Computed values

crystal; symmetry; case; theory; remark; result
Y8C3NSe4; R-3m; substitutional zirconium impurity at the yttrium site (Zr(Y)) (next to 2 C and 1 N), with 12.5% zirconium; v2-sregTM; -; electronic DOS in a window of about ±0.4 eV centered on the Fermi energy 0.259 states/eV per atom
Ba3Cu3Si2; R-3m; -; TASK; -; electronic DOS in a window of about ±0.4 eV centered on the Fermi energy 0.351 states/eV per atom
Al6CuNi3Pt2; Amm2; neutral nickel on the aluminum site (Ni(Al)) (next to 6 Al, 2 Cu, 2 Ni and 4 Pt), 24 atoms per supercell; GGA-PBEsol; -; electronic DOS in a window of about ±0.4 eV centered on the Fermi energy 0.417 states/eV per atom
Al2NbTi5C4; P3m1; -; r²SCAN; -; electronic DOS in a window of about ±0.4 eV centered on the Fermi energy 0.319 states/eV per atom
pyrite-type iron ditelluride; -; -; vdW-DF3-opt2; -; electronic DOS in a window of about ±0.4 eV centered on the Fermi energy 1.122 states/eV per atom
CrMoWC3; P-6; substitutional nickel impurity at the chromium site (Ni(Cr)), substitution level 1/6; r²SCAN; -; electronic DOS in a window of about ±0.4 eV centered on the Fermi energy 0.341 states/eV per atom
Y2Ir3PtSi4; P-4m2; neutral Ir vacancy (4-fold site), 30-atom cell; GGA-PBEsol; -; electronic DOS in a window of about ±0.4 eV centered on the Fermi energy 0.472 states/eV per atom
Au3La2; I4/mmm; substitutional platinum impurity at the gold site (Pt(Au)) (next to 6 Au and 8 La), substitution level 1/15; LDA; -; electronic DOS in a window of about ±0.4 eV centered on the Fermi energy 0.626 states/eV per atom
NiTaGe; P-62m; neutral nickel on the tantalum site (Ni(Ta)), 27 atoms per supercell; HSE; -; electronic DOS in a window of about ±0.4 eV centered on the Fermi energy 0.401 states/eV per atom
Co2Sc7Se2; Imm2; substitutional bismuth impurity at the scandium site (Bi(Sc)) (next to 3 Se), substitution level 1/21; HSE; -; electronic DOS in a window of about ±0.4 eV centered on the Fermi energy 0.472 states/eV per atom
Ag3SnSe3; R-3; Ga substituting for Sn, 1 in 4; r²SCAN; doubtful: the cells may differ in a second way, such as a distortion that only some of them made, so their differences needn't come from the stated change; electronic DOS in a window of about ±0.4 eV centered on the Fermi energy 0.222 states/eV per atom
Al9CuAgPt; P4mm; substitutional lead impurity at the aluminum site (Pb(Al)) (site 9 of 9), substitution level 1/36; HSE; -; electronic DOS in a window of about ±0.4 eV centered on the Fermi energy 0.268 states/eV per atom
AgRhTe4; P2/m; neutral tellurium-site vacancy (V(Te)) (3-fold site), 24 atoms per supercell; r2SCAN+D3(BJ)-ATM; -; electronic DOS in a window of about ±0.4 eV centered on the Fermi energy 0.394 states/eV per atom
Ga9Cu2Y3; C2/m; substitutional germanium impurity at the gallium site (Ge(Ga)) (6-fold site), substitution level 1/18; r²SCAN; -; electronic DOS in a window of about ±0.4 eV centered on the Fermi energy 0.298 states/eV per atom
ordered Sn0.5Si3.5Ge3C; Imm2; neutral silicon-site vacancy (V(Si)) (next to 2 C and 2 Ge), 32 atoms per supercell; GGA-PBEsol; -; electronic DOS in a window of about ±0.4 eV centered on the Fermi energy 0.260 states/eV per atom
In3Ag3Y2Gd; Amm2; -; MGGAC; -; "electronic DOS in a window of about ±0.4 eV centered on the Fermi energy 0.482 states/eV per atom; spin polarization near EF -3.66 %; highest spin moment of any atom 6.930 Bohr magnetons"
Ta2N; P-31m; O substituting for N (site 2 of 2), 16.7% O; r²SCAN; -; electronic DOS in a window of about ±0.4 eV centered on the Fermi energy 0.407 states/eV per atom
Pt3B; P6_322; substitutional sulfur impurity at the boron site (S(B)), substitution level 1/6; MVS; -; electronic DOS in a window of about ±0.4 eV centered on the Fermi energy 0.438 states/eV per atom
In3Te4; R-3m; -; HSE06+D3(BJ); -; electronic DOS in a window of about ±0.4 eV centered on the Fermi energy 0.195 states/eV per atom
WTaS2Te2; P-6m2; -; LDA; doubtful: a reported test of magnetic order or of stability may not show what is said of it; electronic DOS in a window of about ±0.4 eV centered on the Fermi energy 0.636 states/eV per atom
Al2Ru3Mo; P4/mmm; -; r2SCAN+rVV10; -; electronic DOS in a window of about ±0.4 eV centered on the Fermi energy 0.579 states/eV per atom
Ca5Sr2Ba5; C2/m; substitutional potassium impurity at the strontium site (K(Sr)), substitution level 1/6; GGA-PBEsol; -; electronic DOS in a window of about ±0.4 eV centered on the Fermi energy 1.400 states/eV per atom
YLa4Mg3; P4/mmm; -; HSE12s; -; electronic DOS in a window of about ±0.4 eV centered on the Fermi energy 1.026 states/eV per atom
Ni2UP2; I4/mmm; neutral phosphorus on the nickel site (P(Ni)), 25 atoms per supercell; PBEsol+SOC; -; "electronic DOS in a window of about ±0.4 eV centered on the Fermi energy 1.261 states/eV per atom; total spin magnetic moment of the cell 5.08 Bohr magnetons; highest spin moment of any atom 1.020 Bohr magnetons; maximum absolute local orbital moment 1.152 Bohr magnetons"